Relaxed structures from a DFT study of the reaction O-H* + As(NMe2)3 → O-As(NMe2)2* + HNMe2 (first ligand exchange) on hydroxylated α-Al2O3(0001), with 15.3 bridging OH per nm²

They can include metastable forms, forms that only their symmetry keeps from distorting, and reference structures, such as a clean host or a free molecule. Many lattices were held, and may come from another functional. Learned potentials proposed many of the starting structures, and made any amorphous part.

A slab (49 Al, 1 As, 6 C, 39 H, 3 N and 84 O atoms), relaxed in r2SCAN+rVV10 with the first 35 atoms held:
182
Lattice="12.5758 0 0 -6.2879 10.891 0 0 0 27.5" pbc="T T F"
Al 0.001 0 6
Al 8.085 1.556 6
Al 3.594 3.112 6
Al -0.897 4.668 6
Al 7.187 6.224 6
Al 2.696 7.78 6
Al -1.796 9.335 6
O 11.002 0.59 6.137
O 1.299 1.069 6.137
O 3.871 1.453 6.137
O 6.511 2.146 6.137
O 9.383 2.625 6.137
O -0.621 3.009 6.137
O 2.019 3.702 6.137
O 4.892 4.181 6.137
O 7.464 4.565 6.137
O -2.472 5.258 6.137
O 0.401 5.737 6.137
O 2.972 6.121 6.137
O 5.612 6.814 6.137
O -4.091 7.293 6.137
O -1.519 7.677 6.137
O 1.121 8.369 6.137
O 3.994 8.848 6.137
O 6.565 9.233 6.137
O -3.37 9.925 6.137
O -0.498 10.404 6.137
O 2.074 10.789 6.137
Al 5.391 1.038 7.002
Al 0.899 2.594 7.002
Al 8.984 4.149 7.002
Al 4.492 5.705 7.002
Al 0.001 7.261 7.002
Al -4.491 8.817 7.002
Al 3.594 10.373 7.002
Al 2.695 0.52 7.279
Al 10.78 2.075 7.279
Al 6.289 3.631 7.278
Al 1.798 5.186 7.279
Al -2.694 6.743 7.279
Al 5.39 8.298 7.278
Al 0.899 9.854 7.278
O 4.276 0.067 8.279
O 6.788 0.559 8.277
O 9.599 0.932 8.278
O -0.216 1.622 8.28
O 2.296 2.114 8.277
O 5.107 2.488 8.278
O 7.869 3.178 8.279
O 10.381 3.671 8.277
O 0.615 4.042 8.276
O 3.378 4.734 8.278
O 5.89 5.227 8.277
O 8.7 5.599 8.278
O -1.115 6.291 8.278
O 1.397 6.782 8.274
O 4.21 7.156 8.276
O 6.971 7.846 8.28
O -3.094 8.338 8.277
O -0.284 8.712 8.275
O 2.481 9.403 8.277
O 4.991 9.894 8.277
O -4.774 10.267 8.278
Al 8.087 1.555 9.149
Al 3.594 3.111 9.15
Al 7.188 6.223 9.15
Al 2.696 7.778 9.146
Al -1.795 9.335 9.148
Al -0.896 4.667 9.15
Al -6.287 10.89 9.151
Al 5.388 1.04 9.606
Al 0.895 2.594 9.608
Al 8.981 4.15 9.607
Al 4.488 5.706 9.606
Al -0.002 7.261 9.606
Al -4.495 8.819 9.607
Al 3.591 10.372 9.607
O 8.361 0.122 10.46
O 11.186 0.476 10.467
O 1.11 0.963 10.463
O 3.869 1.678 10.46
O 6.696 2.034 10.465
O 9.197 2.52 10.464
O -0.624 3.231 10.462
O 2.204 3.589 10.463
O 4.706 4.076 10.462
O 7.463 4.789 10.46
O -2.289 5.144 10.467
O 0.208 5.625 10.454
O 2.97 6.345 10.452
O 5.797 6.7 10.467
O 8.297 7.188 10.463
O -1.519 7.902 10.461
O 1.305 8.266 10.452
O 3.807 8.742 10.463
O 6.562 9.456 10.461
O -3.186 9.814 10.463
O -0.686 10.301 10.462
Al 2.695 0.52 11.382
Al 10.782 2.073 11.384
Al 6.29 3.63 11.381
Al 1.795 5.187 11.384
Al -2.693 6.742 11.381
Al 5.389 8.294 11.388
Al 0.898 9.852 11.38
Al 12.552 0.017 11.72
Al 8.064 1.576 11.716
Al 3.572 3.135 11.716
Al -0.919 4.686 11.719
Al 7.165 6.243 11.718
Al 2.671 7.795 11.709
Al -1.82 9.358 11.714
O 1.516 6.676 12.544
O 6.942 0.442 12.607
H 4.819 0.605 12.644
O 9.604 1.099 12.566
O -0.424 1.539 12.626
O 2.449 1.999 12.605
H 0.331 2.154 12.647
O 5.113 2.658 12.565
O 7.664 3.096 12.625
O -2.04 3.553 12.612
H 8.421 3.708 12.645
O 0.621 4.211 12.566
O 3.166 4.655 12.619
O 6.051 5.105 12.612
H 3.902 5.291 12.649
O 8.709 5.769 12.564
O -1.315 6.216 12.62
H -0.552 6.824 12.616
O 4.208 7.317 12.564
O 6.762 7.763 12.626
O -2.941 8.222 12.606
H 7.516 8.38 12.644
O -0.281 8.889 12.571
O 2.272 9.316 12.622
O 5.141 9.774 12.608
H 3.029 9.93 12.642
O -4.767 10.431 12.558
O -2.221 10.879 12.624
H 7.35 0.158 13.429
H 2.852 1.7 13.426
H -1.623 3.262 13.429
H 6.484 4.799 13.415
H 1.782 6.452 13.448
H -2.527 7.931 13.424
H 5.537 9.48 13.434
H 9.77 1.374 13.468
H 5.28 2.929 13.469
H 0.812 4.449 13.476
H 8.87 6.047 13.467
H 4.358 7.566 13.478
H -0.139 9.193 13.468
H -4.596 10.676 13.468
H 3.372 3.418 14.945
H 4.972 5.302 15.076
H -0.586 5.989 15.067
H 2.055 8.757 15.053
As 2.117 6.05 15.751
C 3.198 3.527 16.028
C -0.622 5.729 16.131
C 2.142 8.806 16.144
H 2.179 3.203 16.247
C 4.757 5.34 16.159
H -1.374 4.938 16.251
H 2.828 9.629 16.385
N 3.401 4.903 16.485
H 4.921 6.361 16.506
H 3.894 2.873 16.565
N 0.671 5.257 16.594
H 1.155 9.066 16.568
H 5.468 4.68 16.67
H -0.98 6.61 16.692
N 2.671 7.559 16.67
C 0.684 4.893 17.997
C 2.821 7.551 18.111
H 0.004 4.047 18.165
H 1.691 4.593 18.293
H 3.194 6.579 18.441
H 3.544 8.32 18.415
H 1.874 7.761 18.636
H 0.356 5.717 18.651

A slab (49 Al, 1 As, 6 C, 39 H, 3 N and 84 O atoms), relaxed in r2SCAN+rVV10 with the first 35 atoms held:
182
Lattice="12.5758 0 0 -6.2879 10.891 0 0 0 27.5" pbc="T T F"
Al 0.001 0 6
Al 8.085 1.556 6
Al 3.594 3.112 6
Al -0.897 4.668 6
Al 7.187 6.224 6
Al 2.696 7.78 6
Al -1.796 9.335 6
O 11.002 0.59 6.137
O 1.299 1.069 6.137
O 3.871 1.453 6.137
O 6.511 2.146 6.137
O 9.383 2.625 6.137
O -0.621 3.009 6.137
O 2.019 3.702 6.137
O 4.892 4.181 6.137
O 7.464 4.565 6.137
O -2.472 5.258 6.137
O 0.401 5.737 6.137
O 2.972 6.121 6.137
O 5.612 6.814 6.137
O -4.091 7.293 6.137
O -1.519 7.677 6.137
O 1.121 8.369 6.137
O 3.994 8.848 6.137
O 6.565 9.233 6.137
O -3.37 9.925 6.137
O -0.498 10.404 6.137
O 2.074 10.788 6.137
Al 5.39 1.038 7.002
Al 0.899 2.594 7.002
Al 8.984 4.149 7.002
Al 4.492 5.705 7.002
Al 0.001 7.261 7.002
Al -4.49 8.817 7.002
Al 3.594 10.373 7.002
Al 2.696 0.519 7.279
Al 10.78 2.075 7.279
Al 6.289 3.631 7.279
Al 1.798 5.187 7.279
Al -2.694 6.742 7.28
Al 5.391 8.298 7.279
Al 0.899 9.855 7.279
O 4.276 0.066 8.278
O 6.788 0.559 8.276
O 9.599 0.932 8.277
O -0.216 1.623 8.279
O 2.295 2.116 8.276
O 5.107 2.488 8.277
O 7.869 3.178 8.279
O 10.381 3.671 8.277
O 0.615 4.044 8.276
O 3.378 4.734 8.279
O 5.889 5.227 8.278
O 8.7 5.599 8.279
O -1.114 6.291 8.278
O 1.399 6.783 8.277
O 4.209 7.155 8.279
O 6.971 7.846 8.281
O -3.093 8.337 8.277
O -0.282 8.711 8.278
O 2.48 9.401 8.28
O 4.992 9.894 8.278
O -4.774 10.266 8.277
Al 8.086 1.555 9.149
Al -0.896 4.667 9.146
Al 2.698 7.778 9.149
Al -1.796 9.335 9.148
Al 0.003 -0.001 9.151
Al 3.595 3.11 9.152
Al 7.187 6.222 9.153
Al 5.387 1.039 9.608
Al 0.898 2.593 9.607
Al 8.978 4.151 9.607
Al 4.49 5.703 9.608
Al -0.002 7.263 9.606
Al -4.493 8.818 9.608
Al 3.592 10.373 9.607
O 8.363 0.122 10.459
O 11.187 0.477 10.468
O 1.108 0.96 10.459
O 3.865 1.677 10.454
O 6.697 2.032 10.464
O 9.198 2.52 10.462
O -0.621 3.234 10.46
O 2.202 3.593 10.463
O 4.702 4.074 10.464
O 7.46 4.788 10.462
O -2.288 5.147 10.463
O 0.213 5.635 10.459
O 2.971 6.345 10.461
O 5.797 6.7 10.467
O 8.297 7.187 10.464
O -1.521 7.901 10.459
O 1.307 8.257 10.465
O 3.808 8.743 10.463
O 6.565 9.456 10.464
O -3.187 9.812 10.464
O -0.683 10.299 10.459
Al 2.694 0.519 11.388
Al 10.782 2.073 11.382
Al 6.286 3.627 11.388
Al 1.799 5.184 11.38
Al -2.696 6.743 11.381
Al 5.392 8.296 11.384
Al 0.901 9.854 11.379
Al 12.557 0.019 11.72
Al 8.064 1.579 11.715
Al 3.568 3.12 11.723
Al -0.923 4.69 11.709
Al 7.163 6.24 11.722
Al 2.675 7.8 11.715
Al -1.816 9.357 11.713
O 6.95 0.439 12.61
H 4.806 0.621 12.638
O 9.607 1.102 12.565
O -0.415 1.546 12.625
O 2.433 1.993 12.58
H 0.35 2.152 12.62
O 5.116 2.65 12.553
O 7.664 3.098 12.623
O -2.041 3.554 12.605
H 8.416 3.715 12.644
O 0.614 4.229 12.571
O 3.171 4.648 12.629
O 6.037 5.108 12.607
H 3.935 5.254 12.646
O 8.708 5.767 12.563
O -1.321 6.211 12.623
O 1.557 6.664 12.612
H -0.57 6.831 12.64
O 4.214 7.324 12.566
O 6.764 7.764 12.627
O -2.937 8.223 12.61
O -0.274 8.877 12.561
O 2.275 9.322 12.624
O 5.146 9.776 12.611
H 3.031 9.935 12.644
O -4.769 10.435 12.577
O -2.22 10.876 12.607
H 7.519 8.38 12.651
H 7.386 0.138 13.412
H -1.624 3.263 13.421
H 6.42 4.804 13.435
H 1.989 6.375 13.421
H -2.522 7.922 13.423
H 5.567 9.481 13.424
H 9.763 1.386 13.467
H 2.685 1.751 13.487
H 5.263 2.861 13.478
H 0.728 4.584 13.453
H 8.874 6.03 13.468
H 4.377 7.608 13.467
H -0.104 9.149 13.464
H -4.59 10.742 13.468
H 2.346 3.718 14.804
H 0.873 2.742 14.884
H -2.139 10.494 14.976
H -0.384 10.619 15.049
C 1.805 2.982 15.41
N 2.604 1.765 15.546
H 1.015 0.417 15.703
C -1.291 10.473 15.662
As 4.369 2.259 16.01
H -1.227 9.481 16.128
C 1.875 0.752 16.299
H 1.55 3.425 16.387
H -3.775 10.786 16.515
N 4.873 0.593 16.707
H 4.815 4.917 16.717
H 6.995 0.852 16.894
H 1.482 1.135 17.254
C 6.095 0.649 17.501
N 4.26 3.12 17.637
C 4.293 4.568 17.613
H 3.286 5.017 17.617
H -0.05 10.568 17.988
H 6.017 1.417 18.27
H 4.832 4.952 18.491
H 3.537 1.475 18.702
C 3.527 2.565 18.755
H 2.479 2.908 18.781
H 3.996 2.87 19.701

A slab (49 Al, 1 As, 4 C, 32 H, 2 N and 84 O atoms), relaxed in r2SCAN+rVV10 with the first 35 atoms held:
172
Lattice="12.5758 0 0 -6.2879 10.891 0 0 0 27.5" pbc="T T F"
Al 0.001 0 6
Al 8.085 1.556 6
Al 3.594 3.112 6
Al -0.897 4.668 6
Al 7.187 6.224 6
Al 2.696 7.78 6
Al -1.796 9.335 6
O 11.002 0.59 6.137
O 1.299 1.069 6.137
O 3.871 1.453 6.137
O 6.511 2.146 6.137
O 9.383 2.625 6.137
O -0.621 3.009 6.137
O 2.019 3.702 6.137
O 4.892 4.181 6.137
O 7.464 4.565 6.137
O -2.472 5.258 6.137
O 0.401 5.737 6.137
O 2.972 6.121 6.137
O 5.612 6.814 6.137
O -4.091 7.293 6.137
O -1.519 7.677 6.137
O 1.121 8.369 6.137
O 3.994 8.848 6.137
O 6.565 9.233 6.137
O -3.37 9.925 6.137
O -0.498 10.404 6.137
O 2.074 10.789 6.137
Al 5.391 1.038 7.002
Al 0.899 2.594 7.002
Al 8.984 4.149 7.002
Al 4.492 5.705 7.002
Al 0.001 7.261 7.002
Al -4.491 8.817 7.002
Al 3.594 10.373 7.002
Al 2.696 0.519 7.278
Al 10.78 2.075 7.279
Al 6.289 3.631 7.279
Al 1.797 5.187 7.279
Al -2.694 6.743 7.279
Al 5.39 8.299 7.28
Al 0.898 9.855 7.279
O 4.277 0.066 8.278
O 6.789 0.559 8.277
O 9.6 0.932 8.279
O -0.214 1.622 8.278
O 2.298 2.114 8.274
O 5.109 2.488 8.277
O 7.87 3.178 8.28
O 10.38 3.671 8.274
O 0.618 4.044 8.277
O 3.377 4.737 8.283
O 5.889 5.227 8.275
O 8.7 5.6 8.277
O -1.112 6.288 8.277
O 1.399 6.782 8.276
O 4.204 7.152 8.285
O 6.969 7.846 8.278
O -3.095 8.339 8.275
O -0.281 8.711 8.277
O 2.479 9.404 8.277
O 4.991 9.894 8.277
O -4.773 10.267 8.277
Al 0.003 -0.001 9.149
Al 3.597 3.108 9.148
Al -0.896 4.666 9.147
Al 7.186 6.222 9.147
Al 2.69 7.783 9.149
Al 8.087 1.555 9.152
Al -1.796 9.333 9.153
Al 5.392 1.035 9.607
Al 0.899 2.593 9.605
Al 8.982 4.15 9.605
Al 4.483 5.706 9.611
Al -0.002 7.265 9.607
Al -4.49 8.82 9.606
Al 3.592 10.373 9.608
O -0.625 3.232 10.447
O -1.53 7.894 10.447
O 8.364 0.121 10.463
O 11.189 0.478 10.465
O 1.115 0.965 10.463
O 3.875 1.676 10.459
O 6.699 2.034 10.464
O 9.198 2.521 10.464
O 2.214 3.583 10.457
O 4.71 4.076 10.461
O 7.465 4.79 10.46
O -2.285 5.142 10.465
O 0.219 5.641 10.466
O 2.951 6.34 10.487
O 5.798 6.7 10.46
O 8.296 7.187 10.46
O 1.314 8.256 10.459
O 3.807 8.739 10.457
O 6.567 9.459 10.459
O -3.183 9.811 10.466
O -0.686 10.296 10.458
Al 2.703 0.515 11.38
Al 10.783 2.076 11.379
Al 6.294 3.629 11.38
Al 1.793 5.162 11.397
Al -2.695 6.74 11.372
Al 5.394 8.301 11.375
Al 0.896 9.855 11.389
Al 12.559 0.025 11.719
Al 8.068 1.575 11.723
Al 3.578 3.128 11.714
Al -0.905 4.68 11.712
Al 7.164 6.245 11.712
Al 2.672 7.791 11.713
Al -1.803 9.352 11.728
O 0.638 4.208 12.526
O 4.229 7.321 12.535
O -0.26 8.907 12.527
O 6.937 0.452 12.593
H 4.84 0.581 12.647
O 9.613 1.104 12.565
O -0.415 1.55 12.622
O 2.463 1.997 12.615
H 0.335 2.173 12.632
O 5.119 2.661 12.564
O 7.668 3.101 12.625
O -2.03 3.557 12.612
H 8.423 3.716 12.645
O 3.181 4.659 12.612
O 6.047 5.111 12.61
H 3.933 5.278 12.612
O 8.708 5.771 12.566
O -1.311 6.216 12.611
H -0.564 6.838 12.556
O 6.767 7.767 12.62
O -2.941 8.22 12.599
H 7.52 8.385 12.638
O 2.288 9.315 12.623
O 5.145 9.78 12.602
H 3.046 9.928 12.639
O -4.765 10.437 12.565
O -2.22 10.877 12.624
O 1.53 6.703 12.717
H 7.256 0.126 13.438
H 2.905 1.682 13.409
H -1.598 3.248 13.414
H 0.89 4.454 13.445
H 6.469 4.813 13.421
H -2.557 7.963 13.441
H 0.082 8.709 13.426
H 5.539 9.478 13.425
H 9.77 1.381 13.468
H 5.287 2.933 13.466
H 8.849 6.076 13.463
H 4.415 7.497 13.457
H -4.602 10.718 13.466
As 1.894 6.734 14.466
H -0.901 5.164 14.794
H -1.235 7.091 14.872
N 1.188 5.078 15.023
N 0.623 8.057 14.987
H 3.196 4.546 15.341
H 2.269 9.323 15.314
H -0.26 3.65 15.438
H 2.039 3.219 15.469
C -0.156 4.744 15.47
C -0.711 7.803 15.51
H -1.273 8.749 15.498
C 2.201 4.279 15.703
C 1.291 9.108 15.75
H 0.689 10.025 15.697
H -0.367 5.064 16.501
H -0.714 7.43 16.545
H 2.171 4.4 16.797
H 1.418 8.856 16.815

A slab (49 Al, 1 As, 4 C, 32 H, 2 N and 84 O atoms), relaxed in r2SCAN+rVV10 with the first 35 atoms held:
172
Lattice="12.5758 0 0 -6.2879 10.891 0 0 0 27.5" pbc="T T F"
Al 0.001 0 6
Al 8.085 1.556 6
Al 3.594 3.112 6
Al -0.897 4.668 6
Al 7.187 6.224 6
Al 2.696 7.78 6
Al -1.796 9.335 6
O 11.002 0.59 6.137
O 1.299 1.069 6.137
O 3.871 1.453 6.137
O 6.511 2.146 6.137
O 9.383 2.625 6.137
O -0.621 3.009 6.137
O 2.019 3.702 6.137
O 4.892 4.181 6.137
O 7.464 4.565 6.137
O -2.472 5.258 6.137
O 0.401 5.737 6.137
O 2.972 6.121 6.137
O 5.612 6.814 6.137
O -4.091 7.293 6.137
O -1.519 7.677 6.137
O 1.121 8.369 6.137
O 3.994 8.848 6.137
O 6.565 9.233 6.137
O -3.37 9.925 6.137
O -0.498 10.404 6.137
O 2.074 10.789 6.137
Al 5.391 1.038 7.002
Al 0.899 2.594 7.002
Al 8.984 4.149 7.002
Al 4.492 5.705 7.002
Al 0.001 7.261 7.002
Al -4.491 8.817 7.002
Al 3.594 10.373 7.002
Al 2.695 0.519 7.278
Al 10.78 2.075 7.279
Al 6.289 3.632 7.279
Al 1.797 5.187 7.281
Al -2.695 6.742 7.279
Al 5.39 8.299 7.281
Al 0.899 9.855 7.278
O 4.277 0.066 8.277
O 6.789 0.558 8.277
O 9.6 0.932 8.278
O -0.214 1.623 8.279
O 2.297 2.115 8.276
O 5.108 2.486 8.277
O 7.87 3.178 8.279
O 10.381 3.672 8.274
O 0.618 4.045 8.278
O 3.376 4.735 8.282
O 5.888 5.226 8.275
O 8.699 5.6 8.276
O -1.112 6.289 8.28
O 1.398 6.784 8.277
O 4.204 7.152 8.283
O 6.969 7.847 8.279
O -3.094 8.338 8.275
O -0.281 8.711 8.278
O 2.477 9.402 8.277
O 4.992 9.895 8.276
O -4.774 10.267 8.278
Al 8.089 1.554 9.149
Al 3.595 3.11 9.148
Al -0.895 4.666 9.148
Al 7.183 6.221 9.149
Al 2.693 7.781 9.149
Al -1.795 9.332 9.144
Al 0.002 0 9.153
Al 5.392 1.037 9.604
Al 0.898 2.596 9.609
Al 8.982 4.15 9.604
Al 4.481 5.705 9.615
Al 0.001 7.259 9.608
Al -4.497 8.82 9.606
Al 3.595 10.372 9.607
O 3.805 8.741 10.45
O 8.365 0.119 10.462
O 11.188 0.48 10.467
O 1.113 0.965 10.463
O 3.873 1.672 10.457
O 6.701 2.029 10.463
O 9.198 2.52 10.462
O -0.625 3.235 10.451
O 2.207 3.581 10.47
O 4.713 4.07 10.456
O 7.464 4.789 10.458
O -2.286 5.146 10.459
O 0.221 5.643 10.476
O 2.945 6.332 10.479
O 5.797 6.699 10.462
O 8.295 7.187 10.457
O -1.522 7.9 10.457
O 1.305 8.253 10.473
O 6.564 9.46 10.462
O -3.186 9.814 10.46
O -0.681 10.297 10.46
Al 2.696 0.518 11.383
Al 10.783 2.079 11.381
Al 6.298 3.627 11.378
Al 1.796 5.158 11.435
Al -2.705 6.739 11.373
Al 5.394 8.301 11.397
Al 0.905 9.849 11.379
Al 12.555 0.025 11.724
Al 8.068 1.572 11.717
Al 3.588 3.12 11.709
Al -0.913 4.691 11.708
Al 7.158 6.246 11.717
Al 2.694 7.782 11.706
Al -1.822 9.356 11.705
O 4.244 7.332 12.519
O 6.949 0.431 12.608
H 4.825 0.601 12.638
O 9.609 1.103 12.566
O -0.418 1.555 12.623
O 2.46 1.999 12.607
H 0.329 2.181 12.646
O 5.129 2.64 12.555
O 7.668 3.093 12.624
O -2.039 3.563 12.607
H 8.425 3.706 12.644
O 0.61 4.239 12.569
O 3.205 4.638 12.609
O 6.048 5.101 12.606
H 3.931 5.288 12.595
O 8.703 5.767 12.559
O -1.327 6.224 12.614
H -0.617 6.887 12.57
O 6.78 7.772 12.622
O -2.947 8.225 12.595
H 7.542 8.378 12.634
O -0.282 8.875 12.562
O 2.278 9.306 12.624
O 5.141 9.788 12.608
O -4.764 10.441 12.564
O -2.214 10.873 12.622
O 1.646 6.675 12.741
H 3.041 9.912 12.658
H 7.36 0.143 13.429
H 2.862 1.703 13.429
H -1.607 3.271 13.416
H 6.466 4.811 13.423
H -2.557 7.944 13.427
H 5.518 9.461 13.43
H 9.774 1.387 13.466
H 5.305 2.903 13.459
H 0.664 4.623 13.478
H 8.867 6.039 13.463
H 4.176 7.532 13.466
H -0.16 9.175 13.465
H -4.6 10.703 13.47
As 1.409 7.03 14.464
H 4.103 5.438 14.733
H 2.554 4.096 14.782
N 0.87 5.31 15.048
N 3.174 7.285 15.09
H 5.144 6.682 15.424
H 1.149 3.292 15.483
C 1.735 4.222 15.489
H -0.995 6.184 15.465
C 4.132 6.253 15.454
H 2.548 9.21 15.65
H -0.905 4.444 15.748
C -0.35 5.386 15.84
H 4.256 8.864 15.943
C 3.246 8.436 15.979
H 2.122 4.369 16.507
H 3.967 5.854 16.466
H -0.158 5.556 16.912
H 3.029 8.189 17.031

A slab (49 Al, 1 As, 4 C, 32 H, 2 N and 84 O atoms), relaxed in r2SCAN+rVV10 with the first 35 atoms held:
172
Lattice="12.5758 0 0 -6.2879 10.891 0 0 0 27.5" pbc="T T F"
Al 0.001 0 6
Al 8.085 1.556 6
Al 3.594 3.112 6
Al -0.897 4.668 6
Al 7.187 6.224 6
Al 2.696 7.78 6
Al -1.796 9.335 6
O 11.002 0.59 6.137
O 1.299 1.069 6.137
O 3.871 1.453 6.137
O 6.511 2.146 6.137
O 9.383 2.625 6.137
O -0.621 3.009 6.137
O 2.019 3.702 6.137
O 4.892 4.181 6.137
O 7.464 4.565 6.137
O -2.472 5.258 6.137
O 0.401 5.737 6.137
O 2.972 6.121 6.137
O 5.612 6.814 6.137
O -4.091 7.293 6.137
O -1.519 7.677 6.137
O 1.121 8.369 6.137
O 3.994 8.848 6.137
O 6.565 9.233 6.137
O -3.37 9.925 6.137
O -0.498 10.404 6.137
O 2.074 10.789 6.137
Al 5.391 1.038 7.002
Al 0.899 2.594 7.002
Al 8.984 4.149 7.002
Al 4.492 5.705 7.002
Al 0.001 7.261 7.002
Al -4.491 8.817 7.002
Al 3.594 10.373 7.002
Al 2.696 0.519 7.278
Al 10.781 2.075 7.279
Al 6.288 3.631 7.279
Al 1.797 5.187 7.281
Al -2.695 6.742 7.279
Al 5.39 8.299 7.28
Al 0.899 9.855 7.278
O 4.277 0.065 8.277
O 6.789 0.558 8.277
O 9.599 0.932 8.278
O -0.214 1.622 8.277
O 2.297 2.115 8.275
O 5.108 2.486 8.277
O 7.869 3.178 8.279
O 10.38 3.672 8.274
O 0.618 4.045 8.278
O 3.376 4.735 8.283
O 5.888 5.226 8.275
O 8.699 5.6 8.276
O -1.112 6.289 8.28
O 1.399 6.784 8.278
O 4.204 7.152 8.284
O 6.969 7.847 8.278
O -3.093 8.338 8.275
O -0.281 8.71 8.278
O 2.477 9.402 8.278
O 4.992 9.895 8.276
O -4.773 10.267 8.277
Al 8.088 1.555 9.149
Al 3.594 3.11 9.149
Al -0.895 4.666 9.149
Al 7.183 6.221 9.147
Al -1.794 9.332 9.144
Al 0.003 0.001 9.151
Al 2.693 7.781 9.151
Al 5.391 1.036 9.604
Al 0.899 2.598 9.609
Al 8.982 4.15 9.604
Al 4.48 5.704 9.615
Al 0.001 7.258 9.608
Al -4.495 8.819 9.604
Al 3.594 10.373 9.606
O -0.627 3.234 10.447
O 8.364 0.119 10.462
O 11.188 0.479 10.466
O 1.113 0.965 10.462
O 3.873 1.672 10.457
O 6.701 2.029 10.463
O 9.197 2.52 10.462
O 2.209 3.581 10.469
O 4.713 4.07 10.457
O 7.464 4.789 10.458
O -2.287 5.146 10.46
O 0.221 5.643 10.475
O 2.949 6.334 10.486
O 5.797 6.7 10.46
O 8.295 7.187 10.457
O -1.523 7.9 10.457
O 1.305 8.254 10.473
O 3.805 8.742 10.452
O 6.566 9.461 10.46
O -3.186 9.814 10.461
O -0.682 10.297 10.46
Al 2.696 0.518 11.383
Al 10.782 2.08 11.381
Al 6.297 3.626 11.377
Al 1.795 5.156 11.443
Al -2.704 6.737 11.373
Al 5.397 8.305 11.382
Al 0.905 9.851 11.379
Al 12.556 0.03 11.721
Al 8.068 1.572 11.717
Al 3.587 3.119 11.709
Al -0.91 4.689 11.71
Al 7.158 6.245 11.715
Al 2.687 7.782 11.713
Al -1.822 9.355 11.705
O 4.246 7.335 12.518
O 6.949 0.431 12.608
H 4.826 0.6 12.638
O 9.609 1.102 12.565
O -0.42 1.557 12.62
O 2.462 1.996 12.607
H 0.322 2.191 12.644
O 5.13 2.639 12.554
O 7.667 3.094 12.624
O -2.042 3.564 12.606
H 8.426 3.705 12.645
O 0.612 4.227 12.561
O 3.204 4.633 12.615
O 6.047 5.102 12.606
H 3.934 5.277 12.601
O 8.702 5.769 12.561
O -1.325 6.224 12.612
H -0.614 6.886 12.563
O 6.775 7.771 12.621
O -2.948 8.225 12.596
H 7.538 8.377 12.636
O -0.281 8.876 12.56
O 2.279 9.308 12.626
O 5.148 9.786 12.61
O -4.767 10.443 12.567
O -2.214 10.872 12.622
O 1.642 6.671 12.738
H 3.038 9.919 12.658
H 7.357 0.143 13.43
H 2.865 1.702 13.429
H -1.615 3.276 13.418
H 6.466 4.808 13.42
H 4.275 7.57 13.447
H -2.556 7.946 13.428
H 5.559 9.467 13.418
H 9.776 1.383 13.465
H 5.307 2.896 13.459
H 0.677 4.582 13.489
H 8.859 6.05 13.463
H -0.156 9.165 13.466
H -4.608 10.723 13.469
As 1.385 7.021 14.468
H 4.092 5.47 14.704
H 2.594 4.128 14.889
N 0.849 5.27 15.007
H 5.133 6.833 15.106
N 3.065 7.229 15.22
H -1.088 6.032 15.29
C 4.191 6.325 15.37
H 4.116 9.049 15.472
C 1.783 4.318 15.592
H 1.254 3.369 15.755
H -0.847 4.37 15.841
C -0.382 5.362 15.786
H 2.377 9.132 15.775
C 3.26 8.498 15.894
H 4.29 5.97 16.407
H 2.189 4.65 16.56
H -0.218 5.71 16.819
H 3.446 8.365 16.97
